DFT results

SiO₂(101) (α-cristobalite, single SiOH: 4.9 nm⁻²), O atom (in C3H9O3Si; bonded to O and Si; accepting an H bond from O) of the adsorbed product of the step O-SiMe3* + O3 → O-SiMe2(OOOMe)* (earlier: SiMe3(NMe2) binds at O-H and loses NMe2 as HNMe2), surface concentration Γ = 0.61 nm⁻²
functional: PBEsol ΔSCF on r2SCAN+rVV10 geometries
remark: its lab check passed, but had no case like this; the product may have lower forms; less sure, as electrons probably drifted into a level that the hole pulls down
O 1s XPS binding energy referred to the vacuum level of the surface before adsorption and calibrated to a single measured peak: 538.97 eV
O 1s relative binding energy (substrate line set to zero): 1.03 eV

clean monoclinic HfO₂(1̄11) surface, surface O atom (bonded to 2 Hf, and to W of the adsorbate; level with the adsorbate-free surface's top heavy atom) beside intact adsorbed WF6, surface concentration Γ = 0.76 nm⁻²
functional: HSE06 ΔSCF on r2SCAN+rVV10 geometries
remark: its lab check passed, but had no case like this; at best metastable, as a reacted form is lower
O 1s XPS binding energy referred to the vacuum level of the surface before adsorption and calibrated to a single measured peak: 536.80 eV
O 1s relative binding energy (substrate line set to zero): 1.31 eV

OH-terminated amorphous Al₂O₃ (7.2 OH nm⁻²), surface O atom (bonded to H and 2 Al; donating an H bond to O; 3.1 Å below the adsorbate-free surface's top heavy atom) beside intact adsorbed NH, surface concentration Γ = 0.90 nm⁻²
functional: HSE06 ΔSCF on r2SCAN+rVV10 geometries
remark: one small patch, and a learned potential made the glass; the surface is metastable, as it has a lower form; at best metastable, as a reacted form is lower; a bond of the surface opens
O 1s XPS binding energy referred to the vacuum level of the surface before adsorption and calibrated to a single measured peak: 537.02 eV
O 1s relative binding energy (substrate line set to zero): 1.03 eV